{"formula": "SnGeSb₄Te₈", "sg": "C2/m, No. 12", "case": "freestanding sheet, number of layers: 2", "xc": "LDA", "E_vac − E_VBM [eV]": 4.85}
{"formula": "Bi₂Ca", "sg": "Cmcm, No. 63", "xc": "PBEsol", "E_form [eV/atom]": -0.59}